Calculated properties

[LC-ωPBE-D3(BJ)/SMD//B3LYP-D4 with no outer waters] solution-phase equilibrium C₃H₅O₃⁻ + [Cu(H₂O)₆]²⁺ ⇌ [Cu(C₃H₅O₃)(H₂O)₄]⁺ + 2 H₂O (solvent: water), ligand, in any protonation state: L-lactate (remark: the same calculation in ωB97M-V/SMD missed its lab check; the method's mean absolute error on like measurements is 8.8 log units): log10 K_assoc at T = 25 °C = 9.6